Simulation summary

trigonal ZrAl2Si2 (#164); PET-MAD-S 1.6 (machine-learned potential); shear modulus (Hill average) 34.48 GPa; Young's modulus (Hill average) 92.85 GPa; elastic constant C11 122.5 GPa; elastic constant C12 87.86 GPa; elastic constant C13 74.29 GPa; elastic constant C33 204.4 GPa
orthorhombic GaAl3N3P (#38); r²SCAN; shear modulus (Hill average) 91.57 GPa; Young's modulus (Hill average) 229.9 GPa; Poisson's ratio (Hill average) 0.256; Vickers hardness (empirical estimate) 13.83 GPa; longitudinal speed of sound in a polycrystal 8.752 km/s; transverse speed of sound in a polycrystal 5.016 km/s
tetragonal VW3 (#123); MACE-MPA-0 (machine-learned potential); shear modulus (Hill average) 120.9 GPa; Young's modulus (Hill average) 324.3 GPa; elastic constant C11 488.3 GPa; elastic constant C12 279.9 GPa; elastic constant C13 239.9 GPa; elastic constant C33 564.4 GPa
tetragonal AlTiPt6 (#123); EAM (force field); shear modulus (Hill average) 54.03 GPa; Young's modulus (Hill average) 150.5 GPa; elastic constant C11 282.7 GPa; elastic constant C12 209.0 GPa; elastic constant C13 208.0 GPa; elastic constant C33 283.9 GPa